Simulation summary

Q: What does r2SCAN+rVV10 give for La₂Ni₃Ge(112̄0) surface (P6̄m2) (6.1 Å film)?
A: The density of states within about 0.2 eV of the Fermi level is 1.100 states/eV per atom.

Task: estimate the HSE result for FeCoNi₄(110) surface (Pmm2) (4.0 Å film).
Answer: density of states within about 0.2 eV of the Fermi level 0.227 states/eV per atom and largest spin moment on one atom 3.323 μB

Task: estimate the GGA-PBEsol result for a (0001) thin film of NbCo₃ (about 14 Å thick, with Cu for the outermost Co).
Answer: density of states within about 0.2 eV of the Fermi level 0.678 states/eV per atom, spin polarisation near the Fermi level -1.93 % and largest spin moment on one atom 0.549 μB

Task: estimate the rev-vdW-DF2 result for ScMoB₂ (Amm2).
Answer: density of states within about 0.2 eV of the Fermi level 0.378 states/eV per atom and mean Fermi velocity 4.301 10⁵ m/s

Task: estimate the r2SCAN+SOC result for the (110) surface of ThAu2In (Fm-3m) (5.0 Å film) (remark: doubtful).
Answer: density of states within about 0.2 eV of the Fermi level 0.649 states/eV per atom

Task: estimate the r²SCAN result for Ti₂TaNi₂Al₅(100) surface (P4/mbm) (8.6 Å film).
Answer: density of states within about 0.2 eV of the Fermi level 0.421 states/eV per atom

Q: What does GGA-PBEsol give for ordered Ta₀.₂Nb₀.₈Mn(101) surface (P4/mmm) (5.9 Å film)?
A: The density of states within about 0.2 eV of the Fermi level is 1.049 states/eV per atom.

Q: What does GGA-PBEsol give for LaTeSe₂O(100) surface (P4/nmm) (6.2 Å film)?
A: The density of states within about 0.2 eV of the Fermi level is 0.406 states/eV per atom.